Computed values

Compound & Symmetry & System & Method & Shortest P-Si distance [Å] & Shortest P-Ti distance [Å] & Distance of P from the nearest ideal Si site (a vacated one) [Å] \\
\hline
TiSi₂ & Fddd, orthorhombic & phosphorus trapped by the titanium vacancy, P next to 7 Si and 4 Ti, one Si atom moved from its own site to a site of Ti & r²SCAN & 2.48 & 2.54 & 0.19 \\